First-principles data

Sr6GeO8 [Fm-3m]
functional: DFT-PBEsol
highest Γ-point phonon frequency of the simulation cell: 479.8 cm-1
Poisson's ratio (Hill): 0.251
longitudinal sound velocity vl (polycrystalline): 5.950 km/s
aggregate shear-wave velocity VS: 3.430 km/s
θD from elastic constants: 445.5 K